Simulation summary

r2SCAN meta-GGA predicts that a (10-10) slab of hexagonal AlB2 in #191 (terminated by half a plane of Al over B) has an Al surface-atom displacement along the outward normal, referenced to the slab center of -0.11 angstrom.
r2SCAN+rVV10 with HSE06 band edges predicts that F on Se's site in Ba2GeTe2Se2 in P21/m (in the growth that favours it most) (remark: further charges may be stable) has an E_form at the VBM (q = +1) of 0.61 eV and an E_form at the VBM (q = -1) of 2.47 eV.
r2SCAN with HSE06 band edges gives Be on Al's site in CuMg2AlSe4 in I-42m an ε(0/−) − E_v of 0.91 eV and an E_c − ε(0/−) of 1.81 eV.
r2SCAN meta-GGA predicts that a (011) slab of orthorhombic Ti3Mn2RuSi3 in #38 (terminated by Ti over Si and Mn) has a vacuum work function of 3.91 eV.
r2SCAN meta-GGA gives a (301) slab of tetragonal Co8Zn in #139 (terminated by Co8Zn over Co8Zn) a surface energy γ of 2.20 J/m^2.
r2SCAN+rVV10 with HSE06 band edges predicts that a germanium-on-selenium antisite (GeSe) in β-GeSe2 (4e Wyckoff site, (x, y, z) = (0.17, 0.02, 0.19)) has a free-to-bound emission linewidth at room temperature (electron capture in charge state +2) of 0.45 eV.
r2SCAN meta-GGA predicts that a random mixed crystal of InAlN (In fraction 0.367) in #186 has a formation energy from the elements of -1.00 eV per atom.
HSE06 hybrid DFT gives a fluorine–fluorine defect pair (FO–FO) in orthorhombic Si2N2O in #36 a pairing energy (energy released on pairing) for Fermi level at the valence band maximum of -0.47 eV, a pairing energy (energy released on pairing) for Fermi level in the middle of the gap of -0.45 eV and a pairing energy (energy released on pairing) for Fermi level at the conduction band minimum of -0.48 eV.
r2SCAN with HSE06 band edges gives a vacancy (VC) in cubic diamond (C) an E_c − ε(−/2−) of 0.46 eV.
r2SCAN+rVV10 with HSE06 band edges predicts that a native oxygen interstitial (O_i) in tetragonal VO(PO4) in #85 (Δμ at the growth limit of lowest defect ΔH_f) (remark: further charges may be stable) has an E_form at the VBM (q = +2) of 0.05 eV, an E_form at the VBM (q = +1) of 1.49 eV and an E_form at the VBM (q = 0) of 2.78 eV.
r2SCAN meta-GGA predicts that a zinc–beryllium defect pair (ZnIn–BeIn) in zinc-blende InP in #216 has a lowest energy found at a separation of 5.91 Å relative to the nearest-neighbor pair (charge state -2) of -0.12 eV.
r2SCAN+U predicts that the (11-1) surface of NiV2O6 in C2/c (ending in O over V) has an O surface-atom displacement along the outward normal, referenced to the slab center of 1.14 angstrom.
HSE06 hybrid DFT predicts that PtO2 in R-3m has a calculated monolayer bandgap E_g of 3.47 eV.
r2SCAN with HSE06 band edges gives substitutional nitrogen on the oxygen site (NO) in orthorhombic CaTi2O5 in #55 (4h site at (0.16, 0.07, 0.5), under the most favorable growth conditions for the defect) (remark: further charges may be stable) an E_form at the VBM (q = +3) of -2.63 eV, an E_form at the VBM (q = +2) of -0.99 eV, an E_form at the VBM (q = +1) of 0.16 eV, an E_form at the VBM (q = 0) of 2.37 eV and an E_form at the VBM (q = -1) of 4.17 eV.
r2SCAN meta-GGA predicts that a random mixed crystal of TaNbN (Ta fraction 0.5) in #187 has a formation energy from the elements of -1.34 eV per atom.
r2SCAN+rVV10 with HSE06 band edges gives substitutional indium on the cadmium site (InCd) in tetragonal HgCdTe2 in #115 (Δμ at the growth limit of lowest defect ΔH_f) an E_form at the VBM (q = +1) of -0.51 eV and an E_form at the VBM (q = 0) of 0.21 eV.
r2SCAN with HSE06 band edges predicts that F on O's site in Sr2GaNbO6 in I4/m (site 8h at 0.22 0.28 0) (remark: further charges may be stable) has a zero-phonon transition energy for hole capture by the q = 0 defect of 4.00 eV, a Franck–Condon shift for hole capture at charge 0 of 0.97 eV, a ⟨ħω⟩ (h⁺ capture, initial q = 0) of 80 meV, a S (Huang–Rhys, lower bound) for h⁺ capture at q = 0 of 12.0, a classical NMP hole-capture barrier (initial charge state 0) of 2.37 eV and a PL peak position for radiative hole capture by the 0 charge state of 3.03 eV.
r2SCAN with HSE06 band edges gives Mo on N's site in MgMoN2 in P63/mmc a ZPL energy for electron capture by the 0 charge state of 0.63 eV, a relaxation energy E_rel (electron capture, initial charge 0) of 0.14 eV, an average phonon energy ⟨ħω⟩ for electron trapping at a defect of charge 0 of 63 meV, a lower bound on the electron–phonon coupling strength (Huang–Rhys S) for electron capture at defect charge 0 of 2.2, a classical electron capture barrier for charge state 0 of 0.45 eV and a PL peak position for radiative electron capture by the 0 charge state of 0.50 eV.
r2SCAN with HSE06 band edges predicts that Si vacancy in BaZn2Si2O7 in Cmcm (in the growth that favours it most) has an E_form at the VBM (q = -4) of 18.28 eV.
r2SCAN meta-GGA gives a (101) slab of tetragonal CdGeN2 in #122 (terminated by half a plane of N over Cd, from the bulk band edges) a conduction band minimum below the vacuum level of 3.97 eV.
r2SCAN meta-GGA predicts that a (001) slab of monoclinic LaSi5 in #12 (terminated by La over Si) has a vacuum work function of 2.97 eV.
r2SCAN meta-GGA gives a random alloy of La1.792Lu0.208O3 in Ia-3 an average nearest-neighbor distance d(La–O) of 2.44 angstrom and an average nearest-neighbor distance d(Lu–O) of 2.29 angstrom.
r2SCAN+rVV10 gives a random alloy of NbSeS in P63/mmc a mixing enthalpy of 2.3 meV/atom, a symmetric Margules parameter W of 0.014 eV per shared site, a net spin magnetic moment per atom of 0.26 Bohr magnetons per atom, a ρ of 5.36 g/cm3 and a deviation from Vegard's law, (V − V_Vegard)/V_Vegard of 0.6 %.
DD-RSH-CAM predicts that an oxygen monovacancy (VO) in monoclinic Bi2(SO4)(TeO3)2 in #15 (on the 8f position with (x, y, z) = (0.08, 0.01, 0.3)) (remark: further charges may be stable; From another starting structure this defect rearranged the whole cell, so a lower form exists, its energies are upper limits, and its levels may be wrong) has an ε(2+/+) − E_v of 3.18 eV, an E_c − ε(2+/+) of 2.93 eV, an ε(+/0) − E_v of 3.21 eV and an E_c − ε(+/0) of 2.90 eV.